First-principles data

## Ag5CuSn2 (Pmm2)
r2SCAN meta-GGA results
D(E) averaged from about 0.2 eV below to about 0.2 eV above EF: 0.283 states/eV per atom

## Al4Ba (I4/mmm), P = 2 GPa
r2SCAN meta-GGA results
D(E) averaged from about 0.2 eV below to about 0.2 eV above EF: 0.243 states/eV per atom

## CrCo2CuO4 (C2/m), (001) biaxial strain, ε = +0.5%
GGA-PBEsol results
D(E) averaged from about 0.2 eV below to about 0.2 eV above EF: 0.248 states/eV per atom
degree of spin polarisation around EF: 13.68 %
maximum site-projected spin moment: 3.302 Bohr magnetons
E_strain: 0.473 meV atom⁻¹
mean in-plane normal stress in the tension-positive convention: 1.721 GPa

## Mg4As2Se (P4/mmm)
SCAN results
D(E) averaged from about 0.2 eV below to about 0.2 eV above EF: 0.397 states/eV per atom

## PdNiSi2 (Pmn21), -1% uniaxial strain along [001]
GGA-PBEsol results
D(E) averaged from about 0.2 eV below to about 0.2 eV above EF: 0.278 states/eV per atom
E_strain: 0.465 meV atom⁻¹
axial stress under uniaxial loading (tensile positive): -1.178 GPa

## AlGa2P3 (P-3m1)
r2SCAN meta-GGA results
D(E) averaged from about 0.2 eV below to about 0.2 eV above EF: 0.456 states/eV per atom

## Pt2Te3 (R-3m), [0001] axis strained uniaxially by +1.2%
GGA-PBE results
D(E) averaged from about 0.2 eV below to about 0.2 eV above EF: 0.278 states/eV per atom

## TiVGe2 (Amm2), with the lattice vectors of HfTiGe2
DFT-LDA results
D(E) averaged from about 0.2 eV below to about 0.2 eV above EF: 0.878 states/eV per atom
⟨vF⟩: 2.521 10⁵ m/s

## SnPd3 (P-6m2)
DFT-LDA results
remark: doubtful
D(E) averaged from about 0.2 eV below to about 0.2 eV above EF: 0.707 states/eV per atom

## Ni2FeMn (Pmmm), [001] axis strained uniaxially by -3.6%
GGA-PBE results
D(E) averaged from about 0.2 eV below to about 0.2 eV above EF: 1.013 states/eV per atom
degree of spin polarisation around EF: -17.85 %
maximum site-projected spin moment: 3.151 Bohr magnetons
E_strain: 4.601 meV atom⁻¹
axial stress under uniaxial loading (tensile positive): -2.849 GPa

## CuAl (Pm-3m)
DFT-LDA results
D(E) averaged from about 0.2 eV below to about 0.2 eV above EF: 0.324 states/eV per atom
⟨vF⟩: 9.106 10⁵ m/s

## SnZnN2 (P-6m2)
RPBE+D3 results
D(E) averaged from about 0.2 eV below to about 0.2 eV above EF: 0.262 states/eV per atom
⟨vF⟩: 2.908 10⁵ m/s

## AlAg2Mg (Fm-3m), with the lattice vectors of MgAg2Cd
PBEsol+D3(BJ) results
D(E) averaged from about 0.2 eV below to about 0.2 eV above EF: 0.211 states/eV per atom
⟨vF⟩: 13.04 10⁵ m/s

## Sn4GeSi3 (R3m)
r2SCAN meta-GGA results
D(E) averaged from about 0.2 eV below to about 0.2 eV above EF: 0.154 states/eV per atom

## ReSTe (R3m)
DFT-LDA results
D(E) averaged from about 0.2 eV below to about 0.2 eV above EF: 0.719 states/eV per atom
⟨vF⟩: 3.335 10⁵ m/s

## Al3Y (Pm-3m), with the lattice vectors of YPt3
GGA-PBEsol results
D(E) averaged from about 0.2 eV below to about 0.2 eV above EF: 0.255 states/eV per atom
⟨vF⟩: 9.146 10⁵ m/s

## epsilon-FeSi-type NiSi
GGA-PBEsol results
D(E) averaged from about 0.2 eV below to about 0.2 eV above EF: 0.342 states/eV per atom

## α-Ti, [0001]–[1-100] shear strain: +5.4%
revPBE results
D(E) averaged from about 0.2 eV below to about 0.2 eV above EF: 1.137 states/eV per atom
⟨vF⟩: 2.604 10⁵ m/s
E_strain: 7.622 meV atom⁻¹
shear stress τ: 2.388 GPa

## Ti2Hf2CN3 (Cm)
GGA-PBE results
D(E) averaged from about 0.2 eV below to about 0.2 eV above EF: 0.365 states/eV per atom

## Pd2EuGe2 (P4/nmm), P = 12 GPa
GGA-PBE results
remark: doubtful
D(E) averaged from about 0.2 eV below to about 0.2 eV above EF: 0.976 states/eV per atom
degree of spin polarisation around EF: 54.36 %

## ZrVSiGe (Pmm2)
TPSS results
D(E) averaged from about 0.2 eV below to about 0.2 eV above EF: 0.824 states/eV per atom
⟨vF⟩: 3.152 10⁵ m/s

## L12 Ni3Pt (Pm-3m), P = 6 GPa
GGA-PBE results
D(E) averaged from about 0.2 eV below to about 0.2 eV above EF: 1.608 states/eV per atom
⟨vF⟩: 2.546 10⁵ m/s
degree of spin polarisation around EF: -64.39 %
maximum site-projected spin moment: 0.700 Bohr magnetons
directionally averaged bare plasma frequency: 6.533 eV
directionally averaged resistivity–mean free path product: 4.725 10⁻¹⁶ Ω m²

## W2NbSi6 (Fmmm)
r2SCAN meta-GGA results
D(E) averaged from about 0.2 eV below to about 0.2 eV above EF: 0.254 states/eV per atom

## Ag2Cl3 (R-3c)
PBE+SOC results
D(E) averaged from about 0.2 eV below to about 0.2 eV above EF: 1.143 states/eV per atom